DFT results

We ran PBEsol on r²SCAN geometries on an added Ni atom in a-SrTiO₃ (charge state +2, averaged over cells) (remark: not checked against measurements; a learned potential made the glass) and found that its migration barrier over 10 Å from the lowest-energy site is 2.07 eV.
When perovskite SrZrO3 with 1 In for Zr and 1 interstitial H in 8 formula units (lowest arrangement found, stress-free, space group P1, pseudocubic axes a ≤ b ≤ c) is calculated with PBEsol (remark: not checked against measurements; the cell is polar, so this may be a frozen ferroelectric's response; includes local shifts around the defects), the ionic dipole moment per unit volume from formal charges is 2.1 μC/cm².
When an O vacancy near the interface of HfO2/SiO2 on Si(001) (model 2) (interface 3 (2nd SiO₂/HfO₂) + 4.6 Å into a-HfO₂, site with 3 bonded Hf) is calculated with r2SCAN (remark: one site in one model; one charge is only metastable; the glass itself may hold the carrier; not converged with the cell's size; the same calculation in HSE06 missed its lab check), the energy of the +1/0 charge transition level above the valence-band maximum of silicon is 1.01 eV.
We ran HSE06 on Lu on Hf's site next to Ti on Hf's site in monoclinic HfO2 (space group P21/c) (in its lowest form at each charge) (remark: not checked against measurements) and found that its (0/-1) acceptor level above the valence band is 0.51 eV, its pressure derivative of the (0/-1) level position above the valence-band maximum is 6 meV/GPa and its rate of change with pressure of E_C − E_T for the (0/-1) level is -5 meV/GPa.
When an MFM capacitor at V = 0 (film: Pca21 Hf₀.₅Zr₀.₅O₂ (001), both electrodes: TiN (111) with Ti termination) (8 cation planes thick, ordered alloy, rock-salt TiN strained to fit the film, abrupt single-domain model, polarization counted from cubic fluorite, with 1 O removed for each outermost cation at its top interface, polarized toward the top interface) is calculated with LDA on r²SCAN+rVV10 geometries (remark: not checked against measurements; a band edge is near the Fermi level in r2SCAN+rVV10, so carriers may spill into the film), the E_⊥ in the film (normal to the film plane, negative if opposing P) is -3.0 MV/cm.
When the aqueous conversion of [Ge(H2PO4)(OH)(H2O)] (trigonal pyramidal, singlet, ligand bound by 1 phosphoryl O, protonated at phosphoryl O ×2) to [Ge(HPO4)(H2O)] (trigonal pyramidal, singlet, ligand bound by 2 phosphoryl O, protonated at phosphoryl O) (balanced by liquid water; ligand, in any protonation state: phosphate) is calculated with PBE0-D3(BJ)/SMD//B3LYP-D4 with no outer waters (remark: not checked against measurements), the standard Gibbs energy change (ΔG°, 25 °C) is 26.9 kJ mol⁻¹.
We ran HSE06 on r²SCAN+rVV10 geometries on polar orthorhombic (Pca21) ZrO2 with Gd on 12.5% of the cation sites and compensating vacancies on 3.12% of the O sites (clamped to the polar phase's (001) plane at +2% biaxial strain, in its own lowest orientation, one quasi-random Zr28Gd4O62 cell) (remark: not checked against measurements; a more distorted form of the stress-free polar phase is lower) and found that its total energy difference with respect to the Pca2_1 ferroelectric film is -16.8 meV per formula unit.
We ran RPBE//r²SCAN+rVV10 on the etch step (*O)Si(OH)3 + H2O(g) → *OH + Si(OH)4(g) (H2O breaking the last Si-O back bond, with a neighbouring group of the surface as the proton's relay; once the site has reacted with 1 H2O) on amorphous SiO₂ surface with an OH density of 4.1 nm⁻² (at one SiO₄ unit with initial-state Si–O distances of 1.61, 1.62, 1.63 and 1.64 Å, lateral cell area 1.45 nm²) (remark: not checked against measurements; one patch of a glass that a learned potential made; one site of one small amorphous model; the surface is metastable, as it has a lower form) and found that its binding energy of the reactant on the surface before reaction (negative if bound) is -0.36 eV.
We ran HSE06 ΔSCF on r²SCAN+rVV10 geometries on an N atom (in C2H6N; bonded to 2 C, and to Ga of the surface) of the adsorbed product of the step Ti(NMe2)4 → Ti(NMe2)3* + NMe2* on clean (110) surface of GaAs (at a coverage of 0.74/nm²) (remark: not checked against measurements; the product may have lower forms) and found that its N 1s BE shift (ref. N bonded to 2 C and Ti in TDMAT gas) is -0.68 eV.
We ran LC-ωPBE on a N3≡Ga• dangling bond near the HfO₂/GaN(0001) interface (0.7 Å into the GaN from interface 1, the Ga face, (0001), of GaN against HfO2, total charge 0, reaction: Ga• + HF → Ga-F + H) (remark: one path at one site in one model; the released atom ends up bonded, not free; not checked against measurements) and found that its forward barrier height is 0.69 eV.
When the recoil ejection of GaCl from the surface of rearranged form of bare β-Ga2O3(010), then modified (O replaced by 2 Cl: 0.7 per nm²) (kick along the outward normal to the group GaCl as a whole with ligands that it shared with its neighbours, which has 3 Ga-O and 1 Cl-Ga bonds to the surface and whose Ga lies 0.93 Å below the highest atom, 1.37 nm² cell at 0 K) is calculated with r2SCAN, the mean partial charge from Bader analysis on the oxygen attached to it before momentum transfer is -1.23 e.
We ran rev-vdW-DF2 on the band of the Mo-Cl stretch of Cl bonded to two Co and Mo (one mode per cell) at the reacting site after the step MoCl5 → MoCl4* + Cl* on uncovered (0001) face of cobalt (cell area 0.8 nm²) (remark: not checked against measurements; the product may have lower forms) and found that its per-cell infrared absorption intensity for light polarized normal to the surface is 0.0 km/mol.